Simulation summary

[rMS-RPBEl] AgFeTaO₆ [P312], at the lattice parameters of TaRuAgO₆: near-Fermi-level density of states (DOS, window half-width ≈ 0.2 eV) = 0.384 states/eV per atom, electron spin polarization in an energy window around EF = 29.36 %, highest spin magnetic moment among all atomic sites = 2.376 μ_B
[DFT (r2SCAN)] AgRh₂ [P3̄m1]: near-Fermi-level density of states (DOS, window half-width ≈ 0.2 eV) = 1.118 states/eV per atom, mean Fermi velocity ⟨vF⟩ = 3.792 10⁵ m/s
[PBEsol+SOC] Ga₂HgRhSr [P4/mmm]: near-Fermi-level density of states (DOS, window half-width ≈ 0.2 eV) = 0.571 states/eV per atom
[DFT-PBEsol] Sn₂IrLi [Cmcm]: near-Fermi-level density of states (DOS, window half-width ≈ 0.2 eV) = 0.371 states/eV per atom
[N12] Co3PdNi2 [P3m1]: near-Fermi-level density of states (DOS, window half-width ≈ 0.2 eV) = 1.133 states/eV per atom, electron spin polarization in an energy window around EF = -72.08 %, highest spin magnetic moment among all atomic sites = 1.690 μ_B
[vdW-DF-C09] inverse Heusler Ti2FeGa [F-43m], +2.4% uniaxial strain along [111], other dimensions held: near-Fermi-level density of states (DOS, window half-width ≈ 0.2 eV) = 1.689 states/eV per atom, mean Fermi velocity ⟨vF⟩ = 1.443 10⁵ m/s
[DFT (LDA)] AlCu [Pm3̄m]: near-Fermi-level density of states (DOS, window half-width ≈ 0.2 eV) = 0.324 states/eV per atom, mean Fermi velocity ⟨vF⟩ = 8.603 10⁵ m/s
[DFT (LDA)] Mo₅Ta₂Ti [I4/mmm], uniaxially strained by +0.8% along [110]: near-Fermi-level density of states (DOS, window half-width ≈ 0.2 eV) = 0.771 states/eV per atom
[DFT (LDA)] GaNiTi₄N₂ [P6̄m2], uniaxially strained by -1% along [11̄00]: near-Fermi-level density of states (DOS, window half-width ≈ 0.2 eV) = 0.738 states/eV per atom
[HSEsol] Ti5Ir [P4/mmm]: near-Fermi-level density of states (DOS, window half-width ≈ 0.2 eV) = 0.788 states/eV per atom
[WC] Ga5Sn3 [P4/mmm]: near-Fermi-level density of states (DOS, window half-width ≈ 0.2 eV) = 0.464 states/eV per atom
[optB88-vdW] corundum-type V₂O₃, [0001], [112̄0] shear strain component = +2.25%: near-Fermi-level density of states (DOS, window half-width ≈ 0.2 eV) = 0.880 states/eV per atom, electron spin polarization in an energy window around EF = 67.59 %, highest spin magnetic moment among all atomic sites = 1.810 μ_B; vs measured: unstrained V2O3 (R-3c): ordered moment 1.2 μB (for V)